Computed values

Within PET-OMat-S (machine-learned potential), Zn4STe3 (P-43m) is found to have an enthalpy of formation of -0.52 eV atom⁻¹.